{"formula": "rock-salt magnesia", "case": "complex of a substitutional boron impurity at the magnesium site and a substitutional nitrogen impurity at the oxygen site (BMg–NO), charge state -2, C_4v symmetry", "xc": "RPBE at r²SCAN's lattice", "B–N bond length at the defect [Å]": 1.354}